CoNiP in #129; SevenNet-0 (machine-learned potential); elastic modulus C11: 260.8 GPa; elastic modulus C12: 166.5 GPa; elastic modulus C13: 188.9 GPa; elastic modulus C33: 396.7 GPa; elastic modulus C44: -20.41 GPa
Li2RhSb in F-43m; r2SCAN (remark: doubtful: two programs disagree under PBEsol); electron-phonon interaction constant lambda: 0.543
ordered Cd₀.₄Zn₀.₆S₀.₄Se₀.₆ in #160, (11-20) biaxial strain, ε = -2%; PET-OMAD-S (machine-learned potential); lowest zone-center optical phonon frequency (negative if imaginary): 27.82 cm^-1
Ca₂NiPtGa in #44, 4.5 GPa; r2SCAN; lattice parameter a: 4.082 angstrom; lattice constant b: 8.679 angstrom; cell length c: 5.383 angstrom; density: 7.028 g cm⁻³; average nearest-neighbor distance ⟨dNN⟩: 2.641 angstrom; min. Ca–1NN distance: 2.938 angstrom
Ge₃Si₂C in #119, (001) biaxial strain, ε = +1%; PBEsol; V/N: 18 Å³ per atom
YC8 in P6/mmm; r2SCAN; theoretical Eg: 0.0 eV
ordered AuGaTe₁.₅Se₀.₅ in #5; SevenNet-l3i5 (machine-learned potential); V/N: 30 Å³ per atom
Ti₅Pd in #65; r2SCAN; lattice parameter a: 4.409 angstrom; lattice constant b: 13.82 angstrom; cell length c: 3.242 angstrom; density: 5.811 g cm⁻³; average nearest-neighbor distance ⟨dNN⟩: 2.730 angstrom; min. Pd–1NN distance: 2.715 angstrom
WSi5C6 in P3m1; PET-MAD-S 1.6 (machine-learned potential); lowest zone-center optical phonon frequency (negative if imaginary): 87.55 cm^-1
Cr2AlB in P63/mmc, -0.8% uniaxial strain along [11-20]; r2SCAN; cell length c: 12.65 angstrom; density: 5.257 g cm⁻³; average nearest-neighbor distance ⟨dNN⟩: 2.153 angstrom; min. Cr–1NN distance: 1.998 angstrom; longest Cr bond length in the first coordination shell: 2.004 angstrom; average Poisson strain: 0.208 %
BaIr in #166, 4 GPa; r2SCAN+D3(BJ); density of states within about 0.2 eV of the Fermi energy: 0.724 states/eV per atom; mean magnitude of the group velocity on the Fermi surface: 2.763 10⁵ m/s; highest spin moment of any atom: 0.000 μ_B
CaGa2Si2 in P63/mmc; r2SCAN (remark: doubtful: it includes the strain energy of another functional's geometry); formation energy: -0.2 eV per atom
Ag2CdVTe4 in I-42m, -1.5% uniaxial strain along [001]; PBEsol+SOC; magnetic moment per atom: 0.1 μB/atom
antiperovskite Co₃InN; PBEsol+SOC; magnetic moment per atom: 0.5 μB/atom
Y₃IrAg₂ in #164; PET-OMAD-S (machine-learned potential); lowest zone-center optical phonon frequency (negative if imaginary): 68.31 cm^-1
Ga₃NPSb in #156, 6 GPa; MACE-MPA-0 (machine-learned potential) (remark: doubtful: it relaxed to a cell whose proportions differ from the given one's by over 8%); lowest zone-center optical phonon frequency (negative if imaginary): 17.40 cm^-1
WPt₂Ni in #123; r2SCAN; lattice parameter a: 3.837 angstrom; cell length c: 3.878 angstrom; density: 18.40 g cm⁻³; average nearest-neighbor distance ⟨dNN⟩: 2.714 angstrom; average bond length from Pt to its 12 closest atoms: 2.723 angstrom
WMo₂Si₆ in #21; PET-OMAD-S (machine-learned potential); incompressibility: 206 GPa
LaSbS₂F₂ in #31, (001) biaxial strain, ε = +0.75%; r2SCAN (remark: without LO-TO splitting); top zone-centre optical mode: 384 cm^-1
chalcopyrite CuBSe₂, -4.5% axial strain in the [001] direction; PBEsol; total energy per atom referenced to zero strain: 8.680 meV per atom; axial stress under uniaxial loading (tensile positive): -3.468 GPa
CaTl₂SnSe₄ in #121; HSE06; theoretical minimum direct band gap: 1.407 eV; harmonic average of the effective mass of holes over crystal directions: 0.434 m_e
BaZnO₂ in #63, (010) biaxial strain, ε = +2%; DD-r2SCANH; theoretical Eg: 4.8 eV
Sn2S3Te in Pmn21; rVV10; density of states within about 0.4 eV of the Fermi energy: 0.221 states/eV per atom; frequency of the highest optical mode at Γ in the computed cell: 294.1 cm^-1
LaSc₂Cu in #99; PBEsol (remark: without LO-TO splitting); top zone-centre optical mode: 196 cm^-1
Zr₃Sc₃Ru₂Pt₄ in #139; LDA; density of states within about 0.4 eV of the Fermi energy: 0.628 states/eV per atom
Ca₄CdTe₅ in #139; r2SCAN; theoretical minimum direct band gap: 1.161 eV
bcc Mo, -3% axial strain in the [001] direction; AM05; resistivity–mean free path product in the basal plane: 5.754 10⁻¹⁶ Ω m²; c-axis resistivity scaling figure of merit (ρ0λ): 5.550 10⁻¹⁶ Ω m²; total energy per atom referenced to zero strain: 20.11 meV per atom; axial stress under uniaxial loading (tensile positive): -13.50 GPa
NaAgBr₆ in #148; PET-MAD-S 1.6 (machine-learned potential) (remark: doubtful: the cell is unstable against strain in DFT); Voigt–Reuss–Hill shear modulus: 3.05 GPa; Young's modulus (Voigt–Reuss–Hill average): 8.66 GPa; elastic modulus C11: 25.21 GPa; elastic modulus C12: 17.82 GPa; elastic modulus C13: 15.35 GPa; elastic modulus C33: 20.62 GPa
SrFe2PAs in I4mm; PBEsol; lowest zone-center optical phonon frequency (negative if imaginary): 124.1 cm^-1
ordered K₀.₅Na₀.₅MgAs in #99; SCAN; theoretical minimum direct band gap: 1.502 eV
MgGeAs2 in I-42d, at 1.5 GPa; Hartree-Fock; V/N: 25 Å³ per atom
La3RhAl3Ge2 in P-62m; r2SCAN; e-ph resistivity at room temperature (I ∥ ab): 76.14 micro-ohm cm; ρph(300 K) along c: 52.41 micro-ohm cm; electron-phonon interaction constant lambda: 0.310; electronic mean free path at room temperature: 6.002 nm